Q: What does PBEsol give for monoclinic La3GaSi (010) in P21/m (4.9 Å film)?
A: The surface formation energy is 0.9 J m⁻².

Task: estimate the HISS result for Ni3AuSn2Bi in P1.
Answer: calculated band gap 0.0 eV

Task: estimate the HISS result for In-site Ga in tetragonal Lu2Ni2In in P4/mbm (1 in 6).
Answer: electronic DOS in a window of about ±0.4 eV centered on the Fermi energy 0.393 states/eV per atom

Task: estimate the PBEsol result for orthorhombic Ti5Re2Mo in Pmm2.
Answer: electronic DOS in a window of about ±0.4 eV centered on the Fermi energy 1.247 states/eV per atom, GH 72.71 GPa, polycrystalline Young's modulus (Hill) 191.7 GPa, highest Γ-point phonon frequency of the simulation cell 298.8 cm-1, energy of mixing ΔE_mix (reference states: Ti5Mo3 and Ti5Re3, both in space group Pmm2) -14.74 meV atom⁻¹ and Hill-averaged Poisson ratio 0.318

Task: estimate the rVV10 result for Pt-site Ta (site 2 of 2) in trigonal VPt3Te8 in P-3m1 (1 in 9).
Answer: electronic DOS in a window of about ±0.4 eV centered on the Fermi energy 0.592 states/eV per atom, spin polarization near the Fermi level 38.43 %, total spin magnetic moment of the cell 5.743 μB and max. atomic spin moment ms 1.874 μB

Task: estimate the HSE06 result for monoclinic Ca3PdCu (010) in P21/m (8.3 Å film) (remark: doubtful: it includes the strain energy of another functional's geometry).
Answer: surface formation energy 0.7 J m⁻²

Task: estimate the PBEsol result for the (100) surface of Rh2AgGa2 in P4/mbm (7.1 Å film).
Answer: electronic DOS in a window of about ±0.2 eV centered on the Fermi energy 0.530 states/eV per atom

Task: estimate the r2SCAN result for Hg substituting for Cd (site 2 of 2) in BeCd3S4 in I-42m (1 in 12).
Answer: calculated maximum gap around the Fermi energy 1.984 eV and calculated gap between the highest occupied and lowest unoccupied levels 1.984 eV